Calculated properties

When diamond (C) (under biaxial strain of +0.5% in the (111) plane) is calculated with PBEsol, the lowest zone-centre optic mode frequency (negative when imaginary) is 1289 cm⁻¹, the mean clamped-ion dielectric constant is 5.889, the directionally averaged long-wavelength refractive index is 2.427 and the optical birefringence (extraordinary minus ordinary) is -0.012. When unstrained C (diamond, Fd-3m) is measured, the electronic permittivity is 5.7 (square of refractive index) and the refractive index is 2.4172 (yellow light). When unstrained C (graphite, P63/mmc) is measured, the size of the birefringence is 0.5 (single crystal).
When a two-dimensional structure of BrPPbTi is calculated with PBEsol, the formation enthalpy is -0.64 eV/atom.
When MnS in P6_3/mmc (-1.6% axial strain in the [11-20] direction) is calculated with SCAN, the maximum site-projected spin moment is 4.206 Bohr magnetons. In experiments on unstrained MnS (α, Fm-3m), the ordered moment is 5 μB (for Mn, 4.2 K).
When a sheet of GaSe is calculated with PBE, the ionisation energy is 5.81 eV.
We ran PBEsol on AlAs3In2 in Cc and found that its CBM effective mass is 0.03 m_0.
When CaO6Sn2Sr in I-42m is calculated with SevenNet-l3i5 (machine-learned potential) (remark: without LO-TO splitting), the highest phonon wavenumber at q = 0 (without LO–TO splitting) is 717 cm⁻¹.
When AlInN2 in P3m1 (external pressure of 20 GPa) is calculated with PBEsol, the lowest zone-centre optic mode frequency (negative when imaginary) is 125.6 cm⁻¹.
When Hg4S3Se in P3m1 is calculated with r2SCAN, the lowest zone-centre optic mode frequency (negative when imaginary) is 17.51 cm⁻¹.